Compound & Symmetry & Case & Functional & Remark & ²⁷Al C$_Q$ [MHz] & ∫(ρ↑ − ρ↓) dV over the atom's Voronoi cell [electrons] \\
\hline
aluminum nitride & - & $\mathrm{S_{N}}$–$\mathrm{V_{Al}}$, charge +1, spin 3/2, about Cs symmetry, nucleus: Al with 4 N at 1.87 to 1.88 Å, 1.88 Å from the atom with the most spin, mean of 2 alike & PBEsol on HSE06 geometries & the ground state is unsure & -2.88 & 0.004 \\
α-Al2O3 & R-3c & Ca on Al's site next to Cl on O's site, charge +1, spin 1/2, about C1 symmetry, nucleus: Al with 6 O at 1.80 to 2.04 Å, 2.01 Å from the atom with the most spin & DD-PBE0 on HSE06 geometries & - & 5.58 & -0.008 \\